Within DFT-PBEsol, PdNi₂ [Fmmm] is found to have a density of states N(E) averaged over approximately E_F ± 0.4 eV of 1.481 states/eV per atom, a spin polarisation in the vicinity of the Fermi level of -60.02 %, a Γ-point frequency of the computational cell's topmost phonon branch of 285.0 cm⁻¹ and a maximum site-projected spin moment of 0.720 μB.
Within DFT-r2SCAN, Mg3W2N6 [I4/mmm] is found to have a density of states N(E) averaged over approximately E_F ± 0.4 eV of 0.067 states/eV per atom.
ordered ScIn₀.₅Al₀.₅ [P4/mmm] was studied in DFT-HSE06, where its density of states N(E) averaged over approximately E_F ± 0.4 eV equals 0.599 states/eV per atom and its Γ-point frequency of the computational cell's topmost phonon branch equals 293.3 cm⁻¹.
YPd₃Au₂ [Cmmm] was studied in MS-PBEl, where its density of states N(E) averaged over approximately E_F ± 0.4 eV equals 0.531 states/eV per atom.
Within optB86b-vdW, Y₂Cu₂Sn [P2/m] is found to have a density of states N(E) averaged over approximately E_F ± 0.4 eV of 0.679 states/eV per atom.
Sr2IrRuFe2Ge4 [C222] was studied in DFT-r2SCAN, where its density of states N(E) averaged over approximately E_F ± 0.4 eV equals 0.544 states/eV per atom, its spin polarisation in the vicinity of the Fermi level equals -10.38 %, its Γ-point frequency of the computational cell's topmost phonon branch equals 253.4 cm⁻¹, its maximum site-projected spin moment equals 2.740 μB and its alloy formation enthalpy from the I-4m2 parent compounds SrRuFeGe₂ and SrIrFeGe₂ equals 2.998 meV per atom.
Within DFT-PBEsol, Cu₄Ni₂Sn₃Sb₃ [R32] (biaxially strained by +3% in the (11-20) plane) is found to have a density of states N(E) averaged over approximately E_F ± 0.4 eV of 0.415 states/eV per atom and a mean in-plane stress σ_∥ (positive = tensile) of 3.865 GPa.
HfTi₂C₃ [P-3m1] (under 5 GPa) was studied in AM05, where its density of states N(E) averaged over approximately E_F ± 0.4 eV equals 0.134 states/eV per atom.
Ti5HfCN5 [P3m1] was studied in r2SCAN+D3(BJ)-ATM, where its density of states N(E) averaged over approximately E_F ± 0.4 eV equals 0.357 states/eV per atom.
Zr₃WSSe₇ [Pm] was studied in GFN1-xTB (tight binding) (remark: doubtful: it relaxed to a cell whose proportions differ from the given one's by over 8%), where its density of states N(E) averaged over approximately E_F ± 0.4 eV equals 0.685 states/eV per atom, its G_VRH equals 14.04 GPa, its isotropic Young's modulus in the Voigt–Reuss–Hill (VRH) scheme equals 38.41 GPa and its Poisson's ratio (Hill) equals 0.368.
Within BEEF-vdW, HfMo₃Se₂Te₆ [P3m1] is found to have a density of states N(E) averaged over approximately E_F ± 0.4 eV of 0.292 states/eV per atom.
Within DFT-HSE06, TiTa2V3N6 [P3m1] is found to have a density of states N(E) averaged over approximately E_F ± 0.4 eV of 0.206 states/eV per atom.
Within GAM, ScCoIr₂B₂ [Cccm] (biaxially strained by -2% in the (010) plane) is found to have a density of states N(E) averaged over approximately E_F ± 0.4 eV of 0.459 states/eV per atom, a strain energy per atom of 14.19 meV per atom and a mean in-plane stress σ_∥ (positive = tensile) of -9.541 GPa.
Ti₄Co₇Ni [P2/m] was studied in DFT-PBEsol, where its density of states N(E) averaged over approximately E_F ± 0.4 eV equals 1.382 states/eV per atom, its G_VRH equals 119.4 GPa, its isotropic Young's modulus in the Voigt–Reuss–Hill (VRH) scheme equals 304.9 GPa, its Γ-point frequency of the computational cell's topmost phonon branch equals 397.9 cm⁻¹, its Poisson's ratio (Hill) equals 0.277 and its longitudinal acoustic velocity (polycrystalline average) equals 7.049 km s⁻¹.
PdPt₃Sn₄ [Pm] was studied in DFT-r2SCAN, where its density of states N(E) averaged over approximately E_F ± 0.4 eV equals 0.260 states/eV per atom, its Γ-point frequency of the computational cell's topmost phonon branch equals 192.4 cm⁻¹ and its alloy formation enthalpy from the Pnma parent compounds PdSn and PtSn equals -9.485 meV per atom.
V3Pd6Zn2Cd [Cmmm] was studied in r2SCAN+SOC, where its density of states N(E) averaged over approximately E_F ± 0.4 eV equals 0.669 states/eV per atom.
RuNi₃Si₈ [Pm-3m] (biaxially strained by +0.8% in the (001) plane) was studied in DFT-r2SCAN, where its density of states N(E) averaged over approximately E_F ± 0.4 eV equals 0.215 states/eV per atom and its mean in-plane stress σ_∥ (positive = tensile) equals 1.103 GPa.
Within optPBE-vdW, Ba₃Ti₂S₇ [I4/mmm] (under 2 GPa) is found to have a density of states N(E) averaged over approximately E_F ± 0.4 eV of 0.251 states/eV per atom.
Within DFT-PBEsol, AgPt₃Cu₂Al₂ [Fmmm] is found to have a density of states N(E) averaged over approximately E_F ± 0.4 eV of 0.269 states/eV per atom, a G_VRH of 77.40 GPa, an isotropic Young's modulus in the Voigt–Reuss–Hill (VRH) scheme of 205.4 GPa, a Γ-point frequency of the computational cell's topmost phonon branch of 291.0 cm⁻¹, a Poisson's ratio (Hill) of 0.327 and a longitudinal acoustic velocity (polycrystalline average) of 4.795 km s⁻¹.
Pt₄NiPd₃Si₄ [I-42m] was studied in HSE12, where its density of states N(E) averaged over approximately E_F ± 0.4 eV equals 0.083 states/eV per atom.
Pd₆FeCoAg₄ [I4/mmm] was studied in DFT-r2SCAN (remark: not the ground state), where its density of states N(E) averaged over approximately E_F ± 0.4 eV equals 0.489 states/eV per atom, its spin polarisation in the vicinity of the Fermi level equals -38.70 %, its Γ-point frequency of the computational cell's topmost phonon branch equals 243.1 cm⁻¹, its maximum site-projected spin moment equals 3.483 μB and its alloy formation enthalpy from the P4/mmm parent compounds Pd₃FeAg₂ and Pd₃CoAg₂ equals -12.14 meV per atom.
Sr₃CaNi₄C₄ [I-42m] was studied in DFT-PBEsol, where its density of states N(E) averaged over approximately E_F ± 0.4 eV equals 0.462 states/eV per atom, its G_VRH equals 40.61 GPa, its isotropic Young's modulus in the Voigt–Reuss–Hill (VRH) scheme equals 106.6 GPa, its Γ-point frequency of the computational cell's topmost phonon branch equals 797.7 cm⁻¹, its alloy formation enthalpy from the P42/mmc parent compounds CaNiC and SrNiC equals 4.654 meV per atom and its Poisson's ratio (Hill) equals 0.312.
Within HSEsol, VAu₅ [P2/m] (+1.5% biaxial strain in (001), no Poisson relaxation) is found to have a density of states N(E) averaged over approximately E_F ± 0.4 eV of 0.280 states/eV per atom, a maximum site-projected spin moment of 2.661 μB, a strain energy per atom of 7.387 meV per atom and a mean in-plane stress σ_∥ (positive = tensile) of 4.529 GPa.
HfTa₂C₂ [Immm] was studied in WC, where its density of states N(E) averaged over approximately E_F ± 0.4 eV equals 0.309 states/eV per atom.